First-principles data

PBEsol predicts that Cu2AuSn in Fm-3m has an atomic volume of 15.4 A^3/atom.

AM05 predicts that rock-salt MgS in Fm-3m has a calculated smallest direct gap of 3.642 eV.

PBEsol gives tetragonal strontium lead ruthenium oxide SrPbRu2O6 in No. 121 (-1% isotropic strain within the (110) plane) a total magnetic moment per atom of 0.28 μB per atom.

PBE gives monoclinic SnSi2O6 in No. 5 (-1.5% isotropic strain within the (001) plane) an electron effective mass m* of 0.63 m0.

PBEsol predicts that Pb2SbVO6 in Pmm2 has a total magnetic moment per atom of 0.07 μB per atom.

r2SCAN gives orthorhombic niobium vanadium oxide Nb3VO8 in No. 65 (under uniaxial strain of -2% in the [010] direction) (remark: not the ground state) an atomic volume of 11.3 A^3/atom.

PBEsol gives tetragonal ordered Sn0.1Si0.4Ge0.5 in No. 119 (under uniaxial strain of -1% in the [001] direction) a mean strain normal to the load axis of 0.295 %.

PBE+D3(BJ) predicts that Janus SnSSe in No. 156 (-0.75% isotropic strain within the (0001) plane) has an elastic strain energy of 1.142 meV/atom and a ⟨σ_∥⟩ (tension positive) of -1.000 GPa.